{"compound": "WNbSi₂", "space_group": "Pmmm, #47", "system": "under 3 GPa", "method": "r2SCAN meta-GGA", "density of states within about 0.2 eV of the Fermi level [states/eV per atom]": 0.520, "mean Fermi velocity [10⁵ m/s]": 6.873}